First-principles data

## bare NiSi(010), in the setting Pnma, whose b is the shortest axis, surface Ni atom (bonded to H and 4 Si, and to B of the adsorbate; 0.2 Å above the adsorbate-free surface's top heavy atom) beside reacted B2H6 (split into B2H5 (on Ni and Si) and H (on Si)), coverage 0.89 per nm²
r²SCAN+rVV10 results
remark: the thin slab distorts; the surface is metastable, as it has a lower form; other products may be lower
r(Ni-H): 1.71 Å
distance from Ni to its nearest bonded Si neighbour: 2.23 Å
largest bonded Ni–Si distance: 2.34 Å
length of the Ni-B bond to the adsorbed species: 2.21 Å

## clean (110)-oriented NiAl surface, surface Ni atom (bonded to H, 6 Al and 3 Ni, and to As of the adsorbate; level with the adsorbate-free surface's top heavy atom; one of 2 alike) beside reacted AsH3 (split into AsH (on Al and Ni) and 2 × H (on Ni)), coverage 1.08 per nm²
r²SCAN+rVV10 results
remark: other products may be lower
r(Ni-H): 1.63 Å
distance from Ni to its nearest bonded Al neighbour: 2.36 Å
largest bonded Ni–Al distance: 2.73 Å
shortest Ni–Ni bond length: 2.57 Å
longest Ni-Ni bond distance: 2.86 Å
length of the Ni-As bond to the adsorbed species: 2.32 Å